crystal & functional & remark & E_segr vs the same defect in bulk RhAl (<0 = bound) [eV] \\
\hline
vacancy-mediated diffusion of substitutional Mn paired with a vacancy on the Rh sublattice along the Σ3 (111)[1-10] symmetric tilt boundary of CsCl-type RhAl & PBEsol & not checked against measurements & 0.00 \\